First-principles data

DFT-HSE06 predicts that the V 2p3/2 level in triclinic aluminum vanadate (space group P$\bar{1}$) has a binding energy relative to the valence band maximum of 514.36 eV.
DFT-r2SCAN gives the Te 3d level in rhombohedral MgCdTe$_2$ (space group R3m) (reference: NiTe2, in space group 164) a binding energy relative to the valence band maximum of 571.83 eV, a shift in binding energy of -0.79 eV, an initial-state contribution to the core-level shift of -1.95 eV and a core-hole screening contribution to the binding energy shift of 1.17 eV.
DFT-HSE06 gives the O 1s level in pyrochlore calcium pyroniobate a binding energy relative to the valence band maximum of 527.44 eV.
DFT-HSE06 predicts that the Mg 2p3/2 core level of Mg5ZnO6 (space group C2/m) has a binding energy relative to the valence band maximum of 47.06 eV.
DFT-HSE06 gives the Se 3d5/2 level in cubic Zn$_8$TeSe$_7$ (space group F$\bar{4}$3m) a binding energy relative to the valence band maximum of 52.74 eV.
DFT-r2SCAN gives the O 1s core level of zircon-type LuVO4 (space group I41/amd) (reference: IrO2, in space group 136) a binding energy relative to the valence band maximum of 527.84 eV, a shift in binding energy of -2.16 eV, an initial-state contribution to the core-level shift of -3.52 eV and a core-hole screening contribution to the binding energy shift of 1.36 eV.
DFT-r2SCAN gives the Te 3d level in chalcopyrite copper indium telluride (reference: NiTe2, in space group 164) a binding energy relative to the valence band maximum of 572.94 eV, a shift in binding energy of 0.32 eV, an initial-state contribution to the core-level shift of -0.45 eV and a core-hole screening contribution to the binding energy shift of 0.77 eV.
DFT-r2SCAN gives the Cd 3d core level of Cu2CdSiS4 (space group Pmn21) (reference: cadmium, in space group 194) a binding energy relative to the valence band maximum of 405.32 eV, a shift in binding energy of 0.12 eV, an initial-state contribution to the core-level shift of -0.88 eV and a core-hole screening contribution to the binding energy shift of 1.01 eV.
DFT-r2SCAN gives the Ti 2p level in triclinic HfTi$_3$O$_8$ (space group P$\bar{1}$) (reference: titanium, in space group 194) a binding energy relative to the valence band maximum of 455.50 eV, a shift in binding energy of 1.70 eV, an initial-state contribution to the core-level shift of 0.14 eV and a core-hole screening contribution to the binding energy shift of 1.56 eV.
DFT-r2SCAN gives the N 1s level in pyrite-type GeN$_2$ (reference: TiN, in space group 225) a binding energy relative to the valence band maximum of 398.15 eV, a shift in binding energy of 0.98 eV, an initial-state contribution to the core-level shift of 0.09 eV and a core-hole screening contribution to the binding energy shift of 0.89 eV.
DFT-HSE06 gives the O 1s level in monoclinic tantalum pentoxide (space group C2/m) a binding energy relative to the valence band maximum of 526.98 eV.
DFT-r2SCAN gives the O 1s level in pyrochlore silver antimonate (reference: IrO2, in space group 136) a binding energy relative to the valence band maximum of 528.93 eV, a shift in binding energy of -1.07 eV, an initial-state contribution to the core-level shift of -2.53 eV and a core-hole screening contribution to the binding energy shift of 1.46 eV.